Simulation summary

Crystal & Space group & Case & Theory & Remark & Result \\
\hline
a Si vacancy near the interface of SiO2 on 4H-SiC(11-20) & - & 0.7 Å into the 4H-SiC from interface 1, at a site bonded to 3 C + 1 O, Fermi level at the VBM of 4H-SiC, against Si & r2SCAN & one site in one model; not checked against measurements & formation energy (charge -2) 10.46 eV; formation energy (charge -3) 13.13 eV \\
N at the O site near the SiO$_2$-on-GaN polar-face interfaces & - & interface 2, GaN (000-1) (N face)/amorphous SiO$_2$, d = 1.2 Å into the SiO$_2$, site bonded to 2 Si atoms & HSE06 & one site in one model & net spin moment (charge state 0) 1 μB; length of the N atom's shortest bond, to Si (charge state 0) 1.733 Å; intrinsic atomic orbital (IAO) charge of the N atom (charge state 0) -1.11 e; largest Hirshfeld spin of one atom, on N (charge state 0) 0.70 μB \\
(101) surface of α-cristobalite SiO$_2$ with a single-silanol density of 4.9 nm⁻² & - & etch step (*CH2)2(*O)SiF + H2O(g) → (*CH2)2SiF(OH) + *OH (H2O breaking the Si-O back bond; CH2 in place of two of the site's O neighbours), 1.63 nm² surface cell & transition-state theory on rev-vdW-DF2//r2SCAN+rVV10 & r2SCAN+rVV10 missed its lab check on barriers & log10 of the rate of crossing the barrier in s⁻¹ (from the gas at 1 Torr, per free site, 25 °C) -17.1; log10 of the rate of crossing the barrier in s⁻¹ (from the gas at 1 Torr, per free site, 250 °C) -9.1; log10 of the rate of crossing the barrier in s⁻¹ (from the gas at 1 Torr, per free site, 600 °C) -4.8; log10 of the rate constant of crossing the barrier in s⁻¹ (from the adsorbed state, 25 °C) -16.9; log10 of the rate constant of crossing the barrier in s⁻¹ (from the adsorbed state, 250 °C) -4.7; log10 of the rate constant of crossing the barrier in s⁻¹ (from the adsorbed state, 600 °C) 1.7 \\
aluminum nitride (AlN) & P6$_3$mc & cleavage along the (10-14) plane, wurtzite, cleaved between planes 0.38 Å apart, Al-terminated on both faces & r2SCAN & may depend on the slab's thickness & rigid separation energy (rigidly separated, far apart) 8.069 J/m² \\
gaseous InMe(OH)2 & - & name: dihydroxo(methyl)indium & binary-encounter-Bethe (BEB) theory on G0W0 levels//ωB97X-D3(BJ) & this method missed its lab check & peak total electron-impact ionization cross section 11.6 Å² \\
θ-Al2O3 & C2/m & vacancy of O next to interstitial H, charge 0, spin 1/2, on the O site with 3 Al at a mean 1.79 Å, about Cs symmetry, nucleus: O with 3 Al at 1.76 to 1.86 Å, 1.76 Å from the atom with the most spin, mean of 2 alike & HSE06 & this charge is never the stable one & isotropic ¹⁷O hyperfine coupling a -47.7 MHz; axial ¹⁷O hyperfine coupling b (A∥ = a + 2b) -5.33 MHz; quadrupole coupling eQVzz/h of ¹⁷O 2.71 MHz; field-gradient asymmetry η 0.16; net spin on the atom (in its Voronoi cell) 0.040 electrons; net s spin on the atom (in its PAW sphere) 0.005 electrons \\
single Cr adatom at an A step (with a square microfacet) of Pt(111) & - & - & RPBE & the same calculation in r2SCAN+rVV10 missed its lab check on metal adatoms & adsorption energy at the step's foot, from the free atom (negative if bound) -3.899 eV \\
rhodium aluminide (RhAl) & Pm-3m & randomly distributed substitutional F on Rh sites, 24% of Rh sites, equivalent to 11.8 per 100 total lattice sites & r2SCAN on PBEsol geometries & the lattice partly rebuilt itself on relaxing & rough share of the projected density of states at the Fermi level (on Rh) 86 %; rough share of the projected density of states at the Fermi level (on Al) 11 %; rough share of the projected density of states at the Fermi level (on F) 3 % \\
initially bare Nb(110), after adsorbing 19.6 N per nm² & - & reaction 1/2 N2(g) → N(surface), 0.92 nm² cell & RPBE//r2SCAN+rVV10 & r2SCAN+rVV10 missed its lab check & mean reaction energy (from zero up to this coverage) -1.94 eV; mean reaction energy (from 13.0 per nm² up to this coverage) -1.69 eV \\
zinc-blende GaAs & F-43m & B on Ga's site next to a vacancy of As, charge 0, spin 1/2, about Cs symmetry, nucleus: Ga with 3 As at 2.50 to 2.62 Å and 1 Ga at 2.86 Å, 4.15 Å from the atom with the most spin, mean of 2 alike & DD-PBE0 on HSE06 geometries & this charge is never the stable one & net spin on the atom (in its Voronoi cell) 0.012 electrons \\
missing O atom with 2 F atoms added, near the boundary of amorphous SiO$_2$ on amorphous InGaZnO$_4$ & - & 0.3 Å into the a-SiO$_2$ from interface 1 & HISS & one site in one model; its depth differs with its charge; not checked against measurements & binding energy (positive if bound) relative to 2 free F atoms (charge 0 before and after) 10.04 eV; binding energy (positive if bound) relative to 2 free F atoms (Fermi level at the CBM of amorphous InGaZnO4) 10.04 eV \\
scandium trialuminide (Al$_3$Sc) & Pm-3m & beryllium diffusion via vacancies, substitutional on the Al site, paired with V_Al & r2SCAN & - & Bader charge of Be (at the transition state) -0.07 e; magnetic moment of Be (at the transition state) 0 μB; relaxation volume (at the transition state) -2.6 Å³; shortest Be-Al distance (at the transition state) 2.73 Å; shortest Be-Sc distance (at the transition state) 2.83 Å \\
zirconium carbide (ZrC) & Fm-3m & tensile axis ∥ [110], all other σ$_{ij}$ = 0 & r2SCAN & - & strain energy (at 1% tensile strain) 1.6 meV/atom; strain energy (at 2.5% tensile strain) 10.0 meV/atom; strain energy (at 5% tensile strain) 38.4 meV/atom; strain energy (at 7.5% tensile strain) 82.7 meV/atom; strain energy (at 10% tensile strain) 140.6 meV/atom; strain energy (at 12.5% tensile strain) 210.0 meV/atom \\
HCHO(a) → HCO(a) + H(a) on the Ru(0001) surface with a preadsorbed chlorine density of 5.9 atoms/nm² & - & surface cell area 1.02 nm² & rev-vdW-DF2 & not checked against measurements & reaction energy (each species adsorbed separately) -0.56 eV \\
an interstitial O2 molecule in amorphous InGaZnO4 of low density (4.75 g/cm³) & - & at a site beside a void where it rests at charge 0 as a triplet O2 molecule, with O bonded to Zn at 2.42 Å, and O bonded to no metal, Fermi level at the conduction band minimum, against O2 gas & HSE06 & a learned potential made the glass; not checked against measurements, and a related check on crystals missed; without dispersion; one site in one model & formation energy (charge 0) -0.03 eV; formation energy (charge -1) -0.46 eV; formation energy (charge -2) -0.73 eV \\
amorphous Ga2O3 & - & O vacancy (charge +1; the missing O was bonded to 3 Ga; nearest metals Ga at 1.9 Å, Ga at 2.4 Å, Ga at 3.0 Å, Ga at 3.2 Å and Ga at 3.7 Å) & HSE06 & not checked against measurements; a learned potential made the glass & energy relative to the mean of the two neighbouring charge states (positive if this form is never stable) 1.08 eV \\
rutile GeO2 & P42/mnm & Hg on Ge's site, charge -1, spin 1/2, about D2h symmetry, nucleus: Ge with 6 O at 1.86 to 1.91 Å, 5.77 Å from the atom with the most spin, mean of 2 alike & HSE06 & the isotropic part lacks core polarization & principal ⁷³Ge hyperfine value (smallest in size) 0.78 MHz; principal ⁷³Ge hyperfine value (middle in size) 0.85 MHz; principal ⁷³Ge hyperfine value (largest in size) 0.88 MHz \\
amorphous Ga-Zn oxide (Ga:Zn = 1:1) & - & O atom (neighbours Ga at 1.85 Å (which has 4 O), Ga at 1.86 Å (5 O), Zn at 2.00 Å (4 O); 1.65 Å from the defect) at an O vacancy (charge +2; the missing O was bonded to 2 Ga and 1 Zn; nearest metals Zn at 1.8 Å, Ga at 2.0 Å, Ga at 2.4 Å, Ga at 3.0 Å and Zn at 3.2 Å) & LAK on r2SCAN geometries & such values missed their lab check; a learned potential made the glass & quadrupole coupling C_Q of ¹⁷O 5.65 MHz; field-gradient asymmetry η 0.58 \\
the aqueous reaction SiH(CH3)3 + HF → SiF(CH3)3 + H2 & - & undissociated molecules at 1 mol/L in pure water, no explicit solvent & r2SCAN-D4/SMD//B3LYP-D4 & checked against only a few measurements; the continuum hydrates HF too weakly & Gibbs energy of reaction at 25 °C -128.9 kJ/mol \\
HfZrO4 & Pc & Mg on Hf's site next to interstitial H, net spin 1 μB at charge +2 and 0 μB at charge +1, in a metastable form at charge +1 & r2SCAN & one charge would lose its carrier to a band & mass-weighted displacement ΔQ between the charge states (+2/+1) 2.72 amu^½ Å; largest displacement of an atom between the charge states (+2/+1) 0.19 Å \\
Si(100)-(2×1), with one OH and one H on each dimer, and every OH on the same side of the row & - & band of the N-C stretch of CH2 bonded to C and N (mixed with the N-C stretch of CH3 bonded to N; the higher in wavenumber of 2 such; 2 modes per cell) at the reacting site after the step O-H* + Hf(NEtMe)4 → O-Hf(NEtMe)3* + HNEtMe, 1.2 nm² cell & r2SCAN+rVV10 & not checked against measurements; the product may have lower forms & infrared intensity (per cell, field normal to the surface) 32 km/mol \\
HfSiO$_4$ in non-crystalline form & - & reaction Si-O + CH3OH → Si-OCH3 + H-O of one molecule with one Si-O bond, for cleavage of one 1.59 Å bond chosen for its low final-state energy, with attack on Si bound to 4 O and the leaving O bridging 1 Si and 1 Hf at 103° & PBE0-D3(BJ) on r2SCAN+rVV10 geometries & not checked against measurements; a learned potential made the glass; other bonds change too; the search is unsure in glasses with a metal & energy of the molecule beside the bond before it reacts (relative to the free gas and the empty glass) 0.23 eV \\
substitutional Mg on the Hf site in the TiN(001)/m-HfO$_2$(010)/TiN(001) MIM stack, O-rich by 7.5 per nm² & - & in monoclinic HfO$_2$, 3.1 Å from the outermost electrode layer at interface 1, site with 7 O nearest neighbours, areal density 9.4×10¹³ cm⁻² & r2SCAN & one site in one model & number of Bader electrons that the electrode gains from the defect -0.67; length of the Mg atom's shortest bond, to O 2.020 Å; Bader charge of the Mg atom 1.77 e \\
polar orthorhombic (Pca21) ZrO2 with In on 6.25% of the cation sites and compensating vacancies on 1.56% of the O sites & - & (111) film at 0% biaxial strain, one quasi-random Zr30In2O63 cell, uniform polarization reversal with oxygen crossing the cation planes, through Pbcm & r2SCAN+rVV10 & this method missed its lab check; real films switch at far lower fields & intrinsic coercive field from the path's steepest slope (forward) 16.3 MV/cm; intrinsic coercive field from the path's steepest slope (backward) 14.9 MV/cm \\